DFT results

Crystal  Case  Theory  Remark  Core-level Cd 3d binding-energy shift (relative to the perfect crystal) [eV]
cadmium(II) telluride (CdTe)  V_Te–As_Te complex, charge +1, atom: Cd with 1 As at 2.54 Å and 2 Te at 2.81 Å, 2.5 Å from the defect  PBEsol ΔSCF on r2SCAN geometries  such values missed their lab check, which had only other elements  0.27